Computed values

We ran DFT (PBEsol) on a neutral aluminum vacancy (VAl) (site 3 of 3) in GaAl<sub>3</sub>Sb<sub>2</sub>As<sub>2</sub> (Pm) (32 atoms per supercell) (remark: doubtful) and found that its net spin magnetisation per cell is 0.019 Bohr magnetons and its max. atomic spin moment m<sub>s</sub> is 0.002 Bohr magnetons.
We ran PET-OMat-S (machine-learned potential) on neutral germanium on the zinc site (GeZn) in a sheet of ZnGeCl<sub>6</sub> (32-atom simulation cell, with respect to the elemental phases) and found that its formation energy is 1.07 eV.